DFT results

We ran DFT (r2SCAN) on interstitial H (charge 0; as H on metal; nearest metals Zn at 1.8 Å, Zn at 1.8 Å, Zn at 2.5 Å, Zn at 2.6 Å and Ga at 2.8 Å) in amorphous InGaZnO4 with a low mass density of 5.53 g cm⁻³ (remark: not checked against measurements; a learned potential made the glass; the structure isn't a minimum in HSE06; this form is never the stable one in HSE06) and found that its In, Ga and H hyperfine-induced ESR width (SD of the full spectrum about its centre) is 13.5 mT, its standard deviation of the full EPR spectrum due to In, Ga and H hyperfine splittings excluding the largest-contributing nucleus is 2.4 mT and its participation ratio P of the spin distribution (~170-atom cell, whole cell = 1) is 0.055.